formula & case & theory & remark & log10(k/s⁻¹) from the adsorbed state at 400 °C \\
\hline
a-Si3N4 with 4.3 NH2/nm² and 4.3 NH/nm² & reaction [C2H2N3]* + MoO2Cl2 → Cl* + [C2H2N3]MoO2Cl at a full inhibitor layer of 1,2,4-triazole (bound by triazole + NH2* → C2H2N3* + NH3; 3.4 per nm²), less one molecule per cell,, 1.16 nm² cell, gas at 10 Pa & transition-state theory on optB88-vdW//r2SCAN+rVV10 & not checked against measurements; its edge-sharing tetrahedra may be unusually reactive; one patch of a glass that a learned potential made; the slab has a lower form; with estimated vibrations & -7.4 \\
amorphous HfO2 with 6.7 OH per nm² & reaction MoCl5 → MoCl4* + Cl* at a full inhibitor layer of (dimethylamino)trimethylsilane (bound by SiMe3(NMe2) + H* → SiC3H9* + C2H7N; 2.5 per nm²), 1.19 nm² cell, gas at 10 Pa & transition-state theory on rev-vdW-DF2//r2SCAN+rVV10 & not checked against measurements; one patch of a glass that a learned potential made; with estimated vibrations & 1.5 \\